Computed values

crystal  symmetry  case  method  result
cooperite (PtS)  -  ε_biax = -2.4% in the (110) plane, all other strains zero  PET-OMat-S (machine-learned potential)  lowest zone-center optical phonon frequency (negative if imaginary) 113.9 1/cm
Ti4NbCo5  P4/mmm  at 4.5 GPa  DFT (LDA)  average DOS within approximately ±0.2 eV of the Fermi level 1.391 states/eV per atom; maximum local spin moment 0.000 Bohr magnetons